Computed values

## tetragonal SrTe3O8 in P42/m
r2SCAN meta-GGA results
effective mass of electrons in the (001) plane: 1.5 mₑ
effective electron mass in the c direction: 0.31 mₑ

## tetragonal CsRbMgF4 (cesium rubidium magnesium fluoride) in I4mm
r2SCAN meta-GGA results
effective mass of electrons in the (001) plane: 0.51 mₑ
effective electron mass in the c direction: 0.50 mₑ

## tetragonal Li2CuSiO4 in I-42m
r2SCAN meta-GGA results
effective mass of electrons in the (001) plane: 11 mₑ
effective electron mass in the c direction: 18 mₑ

## monoclinic RbKAs2O6 in C2/c
r2SCAN meta-GGA results
conduction-band effective mass at 4° from the normal to the (001) plane: 0.51 mₑ
electron effective mass along the b axis: 0.62 mₑ
me* at 4° from a: 0.65 mₑ

## NaGeH in P21/m
r2SCAN meta-GGA results
electron effective mass along the b axis: 0.072 mₑ
conduction-band effective mass at 7° from the normal to the (001) plane: 0.097 mₑ
me* at 7° from a: 1.4 mₑ

## triclinic Ba6Nb2O11 (barium niobium oxide) in P1
r2SCAN meta-GGA results
effective electron mass at 30° to the b* axis: 1.1 mₑ
me* at 30° from a: 2.9 mₑ
conduction-band effective mass at 5° from the normal to the (001) plane: 31 mₑ

## monoclinic AgFeSi2O6 in C2/c
r²SCAN+U results
conduction-band effective mass 6° off the bc-plane normal: 31 mₑ

## orthorhombic K2O2 (potassium peroxide) in Cmce
r2SCAN meta-GGA results
effective mass of electrons along the crystallographic a axis: 0.75 mₑ
electron effective mass along the b axis: 1.2 mₑ
effective electron mass in the c direction: 1.9 mₑ

## Tl2ErInI6 in R3
r²SCAN+rVV10 results
effective mass of electrons in the (001) plane: 2.1 mₑ
effective electron mass in the c direction: 1.1 mₑ

## orthorhombic KZnScS3 (potassium zinc scandium sulfide) in Cmcm
r2SCAN meta-GGA results
effective mass of electrons along the crystallographic a axis: 0.53 mₑ
effective electron mass in the c direction: 1.5 mₑ
electron effective mass along the b axis: 7.0 mₑ

## SrHfS3 in R3c
r2SCAN meta-GGA results
effective mass of electrons in the (001) plane: 0.56 mₑ
effective electron mass in the c direction: 0.46 mₑ

## monoclinic Ca6AsN2I3 in C2/m
r²SCAN+rVV10 results
electron effective mass along an axis tilted 13 degrees from [10−1]: 0.55 mₑ
electron effective mass along an axis tilted 6 degrees from [101]: 0.63 mₑ
electron effective mass along the b axis: 0.67 mₑ

## tetragonal BaSrS2 (barium strontium sulfide) in P4/nmm
r²SCAN+rVV10 results
effective mass of electrons in the (001) plane: 0.35 mₑ
effective electron mass in the c direction: 1.6 mₑ

## triclinic LiHg2Br5 (lithium mercury bromide) in P1
r²SCAN+rVV10 results
electron effective mass along an axis tilted 19 degrees from [11−1]: 0.42 mₑ
electron effective mass along an axis tilted 14 degrees from [1−10]: 0.64 mₑ
electron m* at 20° relative to the c axis: 0.85 mₑ

## tetragonal PaCl4 (protactinium tetrachloride) in I41/a
r²SCAN+rVV10 results
effective mass of electrons in the (001) plane: 13 mₑ
effective electron mass in the c direction: 13 mₑ

## monoclinic Hg2TcCl8 (mercury technetium chloride) in C2/m
r²SCAN+rVV10 results
electron effective mass along the b axis: 8.2 mₑ
electron m* at 12° relative to the c axis: 24 mₑ

## rhombohedral La7Mo7O30 (lanthanum molybdenum oxide) in R-3
r²SCAN+U results
effective mass of electrons in the (001) plane: 2.8 mₑ
effective electron mass in the c direction: 1.4 mₑ

## V(CN2)F in Cmcm
r²SCAN+rVV10 results
effective electron mass in the c direction: 1.4 mₑ
effective mass of electrons along the crystallographic a axis: 3.3 mₑ
electron effective mass along the b axis: 7.6 mₑ

## triclinic C16H18ClN3O in P-1
r²SCAN+rVV10 results
me* at 2° from a: 2.0 mₑ
electron effective mass at 7° from the b axis: 22 mₑ

## trigonal PdSb2O6 in P-31m
r2SCAN meta-GGA results
effective mass of electrons in the (001) plane: 2.7 mₑ
effective electron mass in the c direction: 2.8 mₑ

## rhombohedral Rb8I3BrCl4 in R-3m
r²SCAN+rVV10 results
effective mass of electrons in the (001) plane: 0.41 mₑ
effective electron mass in the c direction: 0.38 mₑ

## A-type praseodymium sesquioxide in P-3m1
r2SCAN meta-GGA results
effective mass of electrons in the (001) plane: 0.76 mₑ
effective electron mass in the c direction: 0.97 mₑ

## β-tungsten hexachloride
r²SCAN+rVV10 results
effective mass of electrons in the (001) plane: 2.1 mₑ
effective electron mass in the c direction: 0.72 mₑ

## orthorhombic LaYS3 (lanthanum yttrium sulfide) in Pnma
r²SCAN+rVV10 results
effective mass of electrons along the crystallographic a axis: 1.4 mₑ
electron effective mass along the b axis: 2.5 mₑ
effective electron mass in the c direction: 3.0 mₑ

## triclinic C15H12Br2N2 in P-1
r²SCAN+rVV10 results
electron effective mass along an axis tilted 11 degrees from [11−1]: 1.9 mₑ
electron effective mass along an axis tilted 17 degrees from [011]: 2.9 mₑ
conduction-band effective mass 20° off the bc-plane normal: 6.2 mₑ

## orthorhombic K2SbO2(PO4) in Pnma
r2SCAN meta-GGA results
electron effective mass along the b axis: 0.38 mₑ
effective mass of electrons along the crystallographic a axis: 1.0 mₑ
effective electron mass in the c direction: 1.3 mₑ

## Li2CaPaSe4 in I-4m2
r2SCAN meta-GGA results
effective mass of electrons in the (001) plane: 0.70 mₑ
effective electron mass in the c direction: 3.5 mₑ

## triclinic Rb2SiTe2S in P-1
r²SCAN+rVV10 results
electron effective mass along an axis tilted 19 degrees from [10−1]: 0.70 mₑ
me* at 23° from a: 1.3 mₑ
electron effective mass along an axis tilted 26 degrees from [1−1−1]: 1.6 mₑ

## In2HfBr6 in R-3
r²SCAN+rVV10 results
effective mass of electrons in the (001) plane: 2.2 mₑ
effective electron mass in the c direction: 2.2 mₑ

## orthorhombic EuCm3V4O16 in C222
r2SCAN meta-GGA results
effective mass of electrons along the crystallographic a axis: 27 mₑ

## orthorhombic TbWB4 (terbium tungsten boride) in Pbam
r2SCAN meta-GGA results
effective electron mass in the c direction: 0.37 mₑ
effective mass of electrons along the crystallographic a axis: 0.50 mₑ
electron effective mass along the b axis: 0.77 mₑ

## monoclinic K2Cr2SiSe6 in C2/m
r²SCAN+rVV10 results
electron effective mass along the b axis: 1.3 mₑ
effective mass of electrons along the crystallographic a axis: 1.9 mₑ
effective electron mass along c*: 19 mₑ